O5RuSr2(101) surface [Pnma, No. 62] was studied in DFT (r2SCAN), where its electron work function equals 4.27 eV.